Calculated properties

## N substituting for O near the a-Al₂O₃/a-InGa₃Zn₂O₈ interface, mixed Ga/Zn coordination (2 Ga, 2 Zn), 2.5 Å inside a-InGa₃Zn₂O₈ from interface 1
TASK results
remark: one site in one model; includes a wider rearrangement of the stack; not converged with the cell's size; an unsure charge correction; the same calculation in HSE06 missed its lab check
+5/-1 trap level above the valence band edge of amorphous InGa₃Zn₂O₈: 1.25 eV

## sapphire (Al₂O₃), Alᵢ, net spin moment: 0 μB for charge +3, 1 μB for charge +2
HSE results
remark: one charge is never the lowest (negative U); such energies were too low in their lab check
vertical photoionisation energy for electron release from charge state +2: 4.30 eV
Eem for hole capture at q = +2 (vertical, if radiative): 3.81 eV

## Ru_n (n = 5) on an α-cristobalite SiO₂(101) slab carrying 4.9 surface NH₂ groups/nm², most stable flat-lying geometry
r2SCAN+rVV10 results
remark: may include a change of the surface itself; the surface is metastable, as it has a lower form; the flat form isn't level
cluster charge by Bader (QTAIM) partitioning: 0.09 e
Hirshfeld net spin population N↑ − N↓ of the cluster: 2.0 μB

## rock-salt PbSe (Fm-3m), Moᵢ
r2SCAN+rVV10 results
remark: the spin is unsure; a lower state may be missing
number of singly occupied orbitals in the +4 charge state: 2
number of singly occupied orbitals in the +3 charge state: 3
number of singly occupied orbitals in the +2 charge state: 4
Mo site-projected magnetic moment inside the PAW augmentation sphere, defect charge +4: 1.58 μB
Mo site-projected magnetic moment inside the PAW augmentation sphere, defect charge +3: 2.19 μB
Mo site-projected magnetic moment inside the PAW augmentation sphere, defect charge +2: 2.67 μB

## gas-phase dissociative ionization e⁻ + PMe2(SiMe3) → PMe2⁺ + SiMe3 + 2 e⁻
PBE0-D3(BJ)//ωB97X-D3(BJ) results
remark: not checked against measurements
reaction threshold energy from thermochemistry at 0 K: 10.94 eV

## overall reaction W(CH₃)₆ (g) + 3H₂ (g) → W (s) + 6CH₄ (g)
optB88-vdW//rev-vdW-DF2 results
remark: this method missed its lab check, putting depositions too far uphill
reaction energy (electronic): -7.00 eV
reaction Gibbs energy at 200 °C with all gaseous species at partial pressures of 1 bar: -7.85 eV
reaction Gibbs energy at 300 °C with all gaseous species at partial pressures of 1 bar: -8.10 eV
reaction Gibbs energy at 400 °C with all gaseous species at partial pressures of 1 bar: -8.34 eV

## hafnon (HfSiO₄), Ni_Hf, charge 0, spin 1, about C1 symmetry, nucleus: Hf with 8 O at 2.08 to 2.29 Å, 3.28 Å from the atom with the most spin
r2SCAN on HSE06 geometries results
remark: hardly checked against measurements for such a metal; the isotropic part lacks core polarization
¹⁷⁷Hf Fermi contact hyperfine interaction: -1.90 MHz
axial part (A∥ − A_iso)/2 of the ¹⁷⁷Hf hyperfine tensor: 0.08 MHz

## elementary step CH₂CCN* → CH₂CC* + N* on the Al/Cu-terminated θ-CuAl₂(101) surface
r2SCAN+rVV10//rev-vdW-DF2 results
remark: the same calculation in rev-vdW-DF2 missed its lab check
reaction barrier measured from the adsorbed reactant: 0.81 eV